First-principles data

Crystal & System & Theory & μ(Ni solute) [Bohr magnetons] \\
\hline
Ni substituting for Al at the Σ3 (111)[1-10] symmetric tilt grain boundary in CsCl-type RuAl & 1.62 solute atoms per nm² & LDA & 0.00 \\